First-principles data

Ba2GaSbS5 (Pnma, no. 62) was studied in r2SCAN+rVV10, where its G-modulus equals 20 GPa and its E equals 49.7 GPa.
Within diffusion Monte Carlo on cohesion (with LDA's fixed nodes), C2H9P2O6N (P-1) is found to have a diffusion Monte Carlo cohesive energy of 4.30 eV atom⁻¹.